{"formula": "net deposition reaction MoF5 (g) + 13⁄2 SiH2Cl2 (g) -> MoSi2 (s) + 13⁄4 SiCl4 (g) + 5⁄4 SiF4 (g) + 13⁄2 H2 (g)", "xc": "ωB97M-V with measured sublimation enthalpies and rev-vdW-DF2's formation energy of the solid", "remark": "this method missed its lab check", "ΔH_rxn(298 K) [eV]": -9.08}
{"formula": "interstitial N2 molecule in amorphous In-Ga-Zn oxide (In:Ga:Zn = 1:4:1)", "case": "mean for sites next to voids, Fermi energy at the conduction band edge, with respect to gaseous N2", "xc": "HSE06", "remark": "a learned potential made the glass; not checked against measurements; without dispersion", "E_f (q = 0) [eV]": 1.45}